[DFT (PBE)] Co6AlGe3Si3 (P-6m2), at 3 gigapascals: a-axis length = 4.946 Å, unit cell dimension c = 7.549 Å, theoretical density = 7.088 g/cm³, average nearest-neighbor distance = 2.384 Å, mean bond length between the Al site and its 2 nearest neighbours = 2.521 Å
[DFT (PBEsol)] cobalt zinc oxide (CoZn5O6) (P3m1), (0001) biaxial strain, ε = +2%: a-axis length = 3.287 Å, unit cell dimension c = 15.37 Å, theoretical density = 5.564 g/cm³, average nearest-neighbor distance = 1.978 Å, shortest Co–X distance (X in the first shell) = 1.956 Å, first-shell Co bond distance (max.) = 1.973 Å
[DFT (PBEsol)] lanthanum iron titanium sulfide (La2FeTiS6) (Fm-3m), at 4.5 gigapascals: a-axis length = 8.964 Å, theoretical density = 5.292 g/cm³, average nearest-neighbor distance = 2.386 Å, shortest La–X distance (X in the first shell) = 3.170 Å, first-shell La bond distance (max.) = 3.170 Å, volumetric change = -3.813 %
[rev-vdW-DF2] Si4C3Ge (Pmm2), at 4 GPa: a-axis length = 2.794 Å, cell length b = 3.001 Å, unit cell dimension c = 12.49 Å, theoretical density = 3.503 g/cm³, average nearest-neighbor distance = 1.953 Å, shortest Si–X distance (X in the first shell) = 1.817 Å